Formula; Symmetry; Theory; Calculated band gap [eV]
GeHfO₄; #65; GW (G0W0@PBE); 3.27